Relaxed structures from a DFT study of interstitial O near the interface of amorphous HfO2 on amorphous In3GaZn2O8

They can include metastable forms and reference structures, such as a clean host or a free molecule. Learned potentials proposed many of the starting structures, and made any amorphous part.

A periodic cell (Ga20Hf80In60O321Zn40, charge -1, net moment 1 μB), relaxed in HSE06:
521
Lattice="11 11 0 -11 11 0 0 0 26.6804" pbc="T T T"
O -5.759 14.352 0.032
In -9.187 9.23 0.162
O 4.327 5.818 0.343
In 1.758 9.202 0.308
O 4.351 16.763 0.316
O -5.94 10.995 0.501
O 4.163 11.21 0.579
O -7.461 8.282 0.709
O 3.576 8.349 0.737
Ga 0.826 4.03 0.769
Ga 0.776 15.132 0.754
O -0.465 5.385 0.948
In -1.382 12.898 0.95
O -0.588 16.451 0.927
In -1.393 1.723 0.965
Zn -5.96 12.789 1.118
Zn 4.903 12.907 1.121
O 0.441 18.768 1.073
O 0.435 7.802 1.167
O 6.753 9.833 1.35
O -3.966 5.29 1.443
Zn -4.049 7.381 1.388
O -3.994 16.438 1.44
Zn 6.841 7.563 1.52
O -3.532 9.698 1.465
O -2.111 7.366 1.566
O -2.177 18.498 1.651
In -1.331 9.426 1.792
O -10.097 10.167 1.83
In -1.044 20.303 1.813
O 0.597 2.535 1.945
O 0.784 10.276 1.874
In -9.042 11.921 1.907
O 1.942 5.052 1.958
In -6.034 9.52 1.959
O 0.482 13.696 1.961
Zn -5.255 15.106 2.009
O 1.899 16.111 1.95
In 3.673 6.579 2.1
In 4.72 9.716 2.078
In 3.683 17.56 2.077
Zn -3.734 11.467 2.261
In -2.091 5.263 2.367
Ga 0.733 6.43 2.415
O 9.284 11.171 2.415
In -2.184 16.378 2.402
Ga 0.75 17.516 2.431
O -1.718 11.452 2.491
In 1.743 12.041 2.466
O -7.447 13.147 2.452
O -4.591 13.29 2.501
O 3.392 13.271 2.502
Zn 5.86 15.193 2.452
O -1.889 3.15 2.69
O -5.57 7.627 2.736
O 6.041 13.322 2.739
O -1.936 14.326 2.847
O 5.347 7.696 2.896
O -7.754 10.419 2.933
Zn 7.433 10.726 2.934
O 3.057 10.478 3.2
Zn 2.959 3.822 3.251
O 4.589 4.99 3.342
O 2.134 7.335 3.268
Zn 2.956 14.946 3.324
O 2.175 18.354 3.275
O 4.549 16.126 3.475
O -5.159 10.739 3.563
O -0.535 6.048 3.665
O -0.494 16.939 3.656
In 1.545 9.192 3.799
In -9.247 9.278 3.775
O 5.696 10.668 3.83
Zn 7.643 13.454 3.839
O -0.699 9.172 3.906
Zn -6.725 11.881 3.864
Zn 4.502 12.224 3.854
O -0.324 19.97 3.876
In -0.077 3.104 4.02
Zn -3.362 13.507 3.975
In -0.084 14.575 3.992
O -3.128 5.65 4.223
O 0.569 1.087 4.334
O 8.132 9.209 4.258
O 0.621 12.412 4.32
O -3.107 16.878 4.38
In -1.074 11.184 4.546
In 5.548 6.414 4.646
In 9.845 10.816 4.612
In -1.711 18.515 4.647
O 1.766 3.873 4.739
In -5.239 6.619 4.664
In -1.778 7.433 4.656
O -3.723 8.139 4.846
O 8.116 11.877 4.838
O 1.793 15.025 4.842
O -2.986 11.775 4.972
In -4.349 9.976 5.345
In 6.511 9.603 5.519
O -7.572 12.26 5.504
O 3.476 12.447 5.467
O -1.229 3.683 5.622
O 6.985 14.156 5.629
O -3.915 14.162 5.749
O -1.2 14.784 5.701
O 3.828 17.937 5.714
Ga -2.938 4.67 5.822
O 3.684 6.746 5.792
O 1.795 9.071 5.853
O -9.089 9.325 5.853
Ga -2.874 15.727 5.893
O 6.421 7.618 6.105
In 2.489 5.079 6.252
In -9.525 12.006 6.259
In 1.538 12.369 6.25
In 2.601 16.311 6.265
O -4.7 5.566 6.361
O -6.22 9.695 6.374
O -4.803 16.317 6.399
O 4.591 9.699 6.455
O -0.279 11.105 6.529
O -1.162 7.962 6.553
Ga 3.318 8.35 6.625
Ga -7.605 8.469 6.619
O 10.593 10.926 6.593
O -1.118 18.92 6.573
Ga 4.217 11.46 6.838
In 7.605 12.454 6.792
Ga -6.777 11.378 6.922
Zn 5.494 14.623 6.881
Zn 0.252 9.197 6.995
In -3.339 12.426 7
Zn -5.491 14.477 6.963
Zn 0.346 20.11 7.045
O -3.47 10.353 7.189
O 7.418 10.413 7.203
O -5.415 12.498 7.344
O -2.214 5.316 7.421
O 5.558 12.578 7.386
O 3.807 4.125 7.485
O 0.967 5.435 7.538
O 3.821 15.276 7.521
O -2.259 16.344 7.531
O 1.017 16.585 7.517
In -0.511 3.917 7.668
In -0.434 15.06 7.713
Zn 6.113 6.72 7.803
O 0.786 2.198 7.897
Ga -1.907 7.052 7.924
O -8.291 11.283 7.925
O 2.698 11.427 7.861
O 0.848 13.368 7.948
Ga -1.901 18.086 7.975
O -2.013 2.272 8.073
O -1.9 13.324 8.111
Zn -4.643 6.079 8.18
O 2.863 19.1 8.342
O 2.962 8.067 8.462
In -0.654 11.574 8.585
In 10.256 11.551 8.592
O -3.491 7.588 8.747
O 7.548 7.702 8.787
O 6.331 15.082 8.819
O 0.559 9.747 8.879
O -4.745 14.704 8.894
O 0.497 20.745 8.917
Zn 1.371 6.63 9.024
Zn 1.467 17.746 9.045
In -3.942 9.752 9.101
In 7.045 9.838 9.149
O -0.651 7.006 9.266
O -0.615 18.032 9.304
In 2.67 9.966 9.434
Zn -5.533 12.399 9.411
Zn 5.398 12.36 9.382
Zn -8.924 12.938 9.359
Zn 2.114 13.052 9.4
In 4.36 4.406 9.522
O 5.324 6.397 9.559
In -8.352 9.823 9.551
O -6.025 10.426 9.566
O 4.915 10.438 9.603
In 4.318 15.5 9.564
O -1.874 10.006 9.722
O -3.679 12.027 9.671
In -2.949 14.388 9.743
In -3.006 3.321 9.762
O -1.012 4.219 9.788
O -5.73 6.431 9.845
O 9.062 10.059 9.795
O 7.245 12.142 9.805
O -0.946 15.258 9.818
O -7.064 13.409 9.881
O 3.992 13.502 9.915
O 2.723 5.611 10.195
Ga -0.462 8.763 10.27
O 2.668 16.664 10.282
Ga -0.496 19.799 10.299
O -0.586 1.23 10.528
O -0.536 12.208 10.523
In 3.773 7.342 10.591
O 1.24 7.825 10.743
O 2.321 11.519 10.741
Ga -1.223 5.899 10.782
O -8.729 11.455 10.764
Ga -1.21 16.924 10.797
O 1.284 18.987 10.779
In 6.984 7.061 10.881
In -3.985 7.09 10.978
O -4.35 9.109 11.144
O 6.538 9.062 11.116
O -3.016 16.272 11.129
In 3.777 18.203 11.147
O 1.627 2.985 11.17
O -3.012 5.283 11.178
In -2.425 11.548 11.241
O 1.647 14.007 11.204
O -1.838 7.664 11.343
In 8.557 11.599 11.326
O -1.872 18.663 11.335
O 3.473 9.119 11.509
O -7.432 9.165 11.547
Ga -5.84 10.157 11.508
In -0.396 3.052 11.615
Ga 5.082 10.13 11.571
In -0.388 14.035 11.602
O -2.5 13.69 11.721
O -2.509 2.718 11.78
Zn -10.275 11.379 11.867
Zn 0.787 11.378 11.875
In -7.464 12.91 11.917
In 3.568 12.953 11.95
O 4.035 4.04 12.082
In 2.051 4.811 12.066
O -0.133 9.669 12.074
In 2.034 15.811 12.142
O -0.231 20.685 12.124
O -0.127 5.225 12.15
O -5.575 11.894 12.221
O 4.041 15.082 12.156
O -0.143 16.241 12.186
O 5.388 11.884 12.257
O 5.266 6.762 12.356
O -5.589 6.77 12.553
In 1.37 8.279 12.771
In 1.291 19.325 12.831
Zn -2.918 4.258 12.925
Zn -2.959 15.211 12.871
O 8.005 10.65 13.035
O -2.887 10.705 13.031
In -1.834 8.793 13.102
In -1.927 19.767 13.099
O -0.218 1.501 13.174
Ga 4.966 5.131 13.184
O -0.182 12.523 13.153
O 2.598 17.61 13.199
Ga 5 16.117 13.289
O 2.277 6.449 13.418
O 5.152 9.835 13.633
O -8.396 11.995 13.562
O 2.593 12.002 13.557
O -5.789 9.864 13.671
O -4.617 15.138 13.746
O 6.42 15.119 13.813
O 1.226 3.885 13.926
O -0.3 7.527 13.904
Zn 5.785 7.999 13.869
O -0.342 18.492 13.885
O 7.65 7.68 14.043
Zn -5.112 8.063 13.992
O 1.218 14.934 13.962
O -3.255 7.781 14.129
Hf -4.628 11.411 14.2
Hf 6.335 11.392 14.212
Zn -7.617 10.369 14.333
Zn 3.349 10.367 14.348
O -1.726 4.628 14.408
Hf 0.087 5.618 14.373
O -1.816 15.577 14.397
Hf -0.047 16.578 14.383
Hf 1.187 2.028 14.682
O -8.768 8.774 14.675
O 2.245 8.758 14.667
Zn -1.217 11.721 14.683
Hf 1.182 13.032 14.697
Zn 9.789 11.728 14.754
O 4.337 5.315 14.943
O 4.341 16.316 15.026
O -5.785 12.923 15.065
O 5.231 12.938 15.099
Hf 3.106 6.961 15.365
O -10.511 10.937 15.4
O 0.487 10.954 15.389
O -2.918 11.43 15.394
O 8.057 11.451 15.397
Hf 3.145 17.998 15.357
Zn -2.752 17.707 15.541
Zn -2.651 6.748 15.577
O 4.887 7.954 15.629
O -0.554 2.431 15.696
O -6.102 7.996 15.681
O -0.565 13.436 15.658
Hf -5.189 14.903 15.717
Hf 5.858 14.905 15.782
O 1.477 16.93 15.815
O 1.532 5.815 15.938
O 5.815 10.741 16.148
O -5.128 10.772 16.183
O -8.536 13.381 16.227
O 2.468 13.398 16.225
O -1.017 16.948 16.241
O -0.942 5.974 16.261
O -7.872 10.727 16.292
O 3.099 10.744 16.293
O -3.523 13.801 16.347
Hf -1.711 3.905 16.42
O -3.997 5.457 16.378
O 7.519 13.823 16.393
Hf -1.761 14.857 16.423
O -4.055 16.434 16.375
Hf -9.617 9.736 16.676
Hf 1.367 9.74 16.677
Hf -6.645 12.224 16.831
Hf 4.342 12.226 16.838
O 7.639 7.94 17.033
O -3.341 7.94 17.093
Hf -5.173 8.945 17.212
Hf 5.799 8.914 17.159
O 2.477 7.839 17.28
Hf -3.211 11.922 17.311
Hf 7.803 11.935 17.327
O -6.312 14.395 17.312
O 4.682 14.394 17.339
O 2.499 18.83 17.272
O -0.201 8.301 17.413
O -0.201 19.293 17.374
O 0.124 4.103 17.629
O 0.146 15.128 17.579
Hf 0.641 17.422 17.638
Hf 0.653 6.429 17.69
O -1.528 10.685 17.691
O 9.484 10.69 17.666
Hf 2.002 3.318 17.906
Hf 2.022 14.328 17.911
O -2.351 4.659 18.222
O -1.746 13.095 18.213
O -2.37 15.655 18.203
O -1.762 2.061 18.294
O -5.049 12.273 18.304
O 5.949 12.272 18.31
Hf -3.93 17.015 18.335
Hf -1.966 19.812 18.324
Hf -3.896 6.026 18.351
O -5.68 7.392 18.425
O 5.302 7.373 18.403
Hf -1.949 8.811 18.384
O -6.483 9.898 18.541
O 4.497 9.879 18.503
O -3.766 10.032 18.544
O 7.217 10.025 18.484
O -9.697 10.663 18.482
O 1.291 10.69 18.469
O 2.193 5.164 18.742
O -7.625 12.905 18.672
O 3.364 12.898 18.676
O 2.19 16.195 18.706
O 0.908 2.122 19.129
O 0.894 13.155 19.118
Hf -0.506 0.559 19.24
Hf -0.502 11.576 19.226
O -5.005 15.791 19.332
O 5.981 15.818 19.315
Hf 3.625 8.143 19.388
Hf -7.364 8.151 19.381
Hf -5.751 13.979 19.422
Hf 5.251 14.002 19.449
Hf -0.944 14.695 19.407
Hf -0.953 3.666 19.453
O -0.303 5.872 19.533
O -2.641 7.181 19.527
O -0.312 16.901 19.484
O -2.654 18.186 19.462
O 1.519 18.731 19.745
O 1.516 7.712 19.763
O -0.966 9.483 20.041
Hf 5.888 10.696 19.996
O -0.991 20.485 20.001
Hf -5.055 10.694 20.072
Hf -8.478 11.669 20.075
Hf 2.502 11.687 20.097
O -4.167 13.384 20.487
O 6.833 13.46 20.515
Hf 1.54 16.799 20.629
O -1.147 1.926 20.731
Hf 1.549 5.772 20.654
O 3.643 6.565 20.671
O -8.259 9.708 20.742
O 2.728 9.719 20.739
O -6.468 12.019 20.715
O 4.521 12.044 20.716
O -1.181 12.959 20.675
O -2.278 15.505 20.718
O 3.646 17.579 20.667
O -2.282 4.488 20.754
O -5.899 9.028 20.909
O 5.091 9.024 20.878
O 0.499 3.979 21.042
O -10.335 11.178 21.001
O 0.647 11.2 20.992
O 0.48 15.035 21.003
O -6.667 14.66 21.149
Hf -1.693 17.351 21.117
Hf -1.671 6.327 21.16
Hf 0.742 9.082 21.225
O 4.315 14.696 21.16
Hf 0.724 20.076 21.187
O 7.325 10.659 21.333
O -3.636 10.604 21.445
O -8.665 12.905 21.719
O 2.291 12.954 21.708
O 0.138 6.96 21.912
O 0.117 17.99 21.869
Hf -3.507 14.458 21.956
Hf 7.484 14.48 22.025
O -2.975 18.623 22.029
Hf 0.358 2.134 22.077
O -2.856 7.628 22.146
Hf 0.289 13.189 22.057
Hf 4.408 5.456 22.225
Hf 4.415 16.499 22.234
O -4.567 5.221 22.402
O -4.571 16.171 22.351
O 2.286 5.579 22.535
O 2.272 16.644 22.529
Hf -7.077 9.127 22.581
Hf 3.966 9.094 22.597
Hf 8.245 9.534 22.586
Hf -2.655 9.548 22.726
Hf -6.807 13.131 22.651
Hf 4.134 13.156 22.657
O 2.04 8.5 22.827
O 1.98 19.558 22.814
O -0.749 20.409 22.788
O -0.634 9.419 22.873
O -2.146 16.43 23.047
O -2.118 5.333 23.101
O -6.751 11.014 23.113
O 4.153 11.036 23.088
O 4.959 7.31 23.205
O -4.76 13.319 23.249
O -2.07 13.653 23.236
O -2.142 2.594 23.313
O -6.187 7.38 23.283
O 6.161 13.325 23.262
O 0.43 11.837 23.643
O -6.92 15.008 23.647
O 4.049 15.064 23.645
O 0.622 0.655 23.732
Hf -3.8 17.616 23.725
O 0.426 3.206 23.824
Hf -3.67 6.591 23.82
Hf 1.36 6.808 23.842
O 0.422 14.365 23.782
Hf 1.368 17.873 23.813
O 7.307 8.68 24.171
O 8.58 10.907 24.212
O -3.621 8.651 24.288
O -2.265 10.906 24.316
Hf -1.314 15.276 24.514
Hf -1.274 4.16 24.575
Hf -3.379 12.672 24.647
O -7.721 12.82 24.573
O 3.162 12.878 24.589
Hf 7.49 12.686 24.714
Hf -0.512 21.264 24.687
O 3.958 9.111 24.752
Hf -0.232 10.26 24.777
O -0.017 5.801 24.943
O -7.262 9.191 24.856
O -4.797 11.182 24.929
O -0.071 16.96 24.904
O -5.188 5.825 25.01
O 2.883 6.261 25.007
O -5.256 16.715 24.971
O 2.825 17.319 25.047
O 0.577 8.315 25.246
Hf -6.815 11.099 25.241
Hf 3.942 11.075 25.21
O 6.026 11.194 25.152
Hf 1.083 12.999 25.192
O 0.578 19.53 25.224
Hf 1.206 1.877 25.274
O -2.987 14.51 25.437
O -2.595 17.232 25.447
O -2.98 3.494 25.503
O -2.532 6.272 25.494
O 1.879 10.722 25.549
Hf 3.876 4.355 25.615
Hf -6.462 7.386 25.586
Hf 4.573 7.367 25.6
Hf 3.816 15.321 25.612
Hf 7.299 9.856 26.03
Hf -3.6 9.903 26.064
O -0.105 0.539 26.204
O -0.397 3.074 26.236
O -0.235 11.763 26.209
O -0.439 14.257 26.187
O 2.175 3.507 26.281
Zn -4.262 4.665 26.324
O -1.574 9.203 26.262
O 2.126 14.525 26.305
Zn -4.072 15.859 26.277
Hf -0.996 18.11 26.344
O -1.707 20.165 26.272
Hf -0.906 7.093 26.36
O 6.25 8.091 26.389
O 5.25 14.207 26.433
O -4.901 8.322 26.536
O -8.566 11.317 26.469
O 8.017 11.921 26.564
O -3.071 12.011 26.652
